DFT results

- Ti₄Co₂AgIn₄ (P2/m), (001) in-plane biaxial strain of +1.2%: DFT-r2SCAN longest Ti–X distance (X = first-shell neighbor) 2.580 Å, relative change in the (001) interplanar spacing -0.904 %